(111) face of bare silver, ordered monolayer of the thiol C6H6S (R-SH → RS* + ½ H2, R = phenyl), 3.97 molecules per nm², 2 per cell | rev-vdW-DF2 (remark: this kind of calculation missed its lab check; without the metal adatoms that real thiolates bind; such changes were mostly too negative) | change in work function on coating: -0.56 eV
a single Si adatom on bare cubic TaN(100), distorted | RPBE (remark: not checked against measurements; the adatom is metastable, as it's lower once it enters or rearranges the surface; a soft, vacancy-free slab, unlike the real crystal) | adsorption energy from the free atom (negative if bound): -3.867 eV